1. NbW2Mo(010) surface (space group Immm), slab thickness = 6.7 Å: MS0 vacuum work function 4.7 eV
2. SrCa4Au2, film with its surfaces parallel to the (001) planes, ~8 Å thick, indexed on the ordered crystal's axes, outermost Ca replaced by Ba: r2SCAN vacuum work function 2.2 eV
3. RaCoN3(010) surface (space group C2/m), slab thickness = 8.9 Å: PBEsol vacuum work function 2.7 eV
4. Y2ZrAs3 (space group I4/mmm), (100) surface, 8.0 Å film: r2SCAN vacuum work function 3.6 eV
5. Zr4NbPd3(110) surface (space group P4/mmm), slab thickness = 12.0 Å: SG4 vacuum work function 3.8 eV
6. ZrRuRhGa(110) surface (space group F-43m), slab thickness = 11.0 Å: HSE06 vacuum work function 4.0 eV
7. CaLa2Ni4Ga2(001) surface (space group C2/m), slab thickness = 8.0 Å: MS-B86bl vacuum work function 2.3 eV
8. Ta5Ru, film with its surfaces parallel to the (010) planes, thickness ≈ 14 Å, indexed as {110} in the underlying cubic cell: AM05 vacuum work function 4.3 eV
9. Sc4Ga2O, (100) film, about 8 Å thick (on the ordered crystal's own axes): optB88-vdW vacuum work function 2.8 eV
10. MgAuSb(110) surface (space group F-43m), slab thickness = 6.8 Å: v2-sregTM vacuum work function 4.4 eV
11. Ca2Pd6As3 (space group P-62m), (10-10) surface, 18.9 Å film: MGGAC vacuum work function 3.9 eV
12. TiNbCN(110) surface (space group I4_1md), slab thickness = 9.2 Å: HSE06 vacuum work function 3.4 eV
13. Sc4Rh2CoPd(10-10) surface (space group R-3m), slab thickness = 3.9 Å: r2SCAN vacuum work function 3.0 eV
14. Zr6C2N (space group P42/mnm), (110) surface, 7.7 Å film: HISS vacuum work function 3.3 eV
15. Cu3Si (space group Pm-3m), (111) surface, 8.3 Å film: r2SCAN vacuum work function 5.0 eV
16. CaPt2Ga2(100) surface (space group I4/mmm), slab thickness = 8.2 Å: r2SCAN vacuum work function 3.9 eV
17. 4H-Ag(10-11) surface (space group P6_3/mmc), slab thickness = 4.2 Å: r²SCAN+D3(BJ) (remark: doubtful) vacuum work function 4.5 eV; vs experiment: Ag (phase not stated): work function = 4.5 eV (approximate value, before Cs deposition)
18. Ru2PtGa3(101) surface (space group P4/mmm), slab thickness = 8.6 Å: HSE06 (remark: doubtful) vacuum work function 4.1 eV
19. Sc6Zn5Sn(010) surface (space group Cmmm), slab thickness = 14.2 Å: HSEsol vacuum work function 3.9 eV
20. TiIrZn2 (space group P21/m), (100) surface, 9.9 Å film: r2SCAN vacuum work function 4.5 eV
21. Zr2S (space group P-3m1), (11-20) surface, 7.0 Å film: PBEsol vacuum work function 3.4 eV
22. Pt3Pd7 (space group C2/m), (100) surface, 13.7 Å film: MS-PBEl vacuum work function 4.8 eV
23. Sr2CeIrO6(010) surface (space group P2_1/c), slab thickness = 11.7 Å: PBEsol vacuum work function 4.1 eV
24. La4CoBi2 (space group I4/mmm), (100) surface, 12.4 Å film: r2SCAN vacuum work function 2.9 eV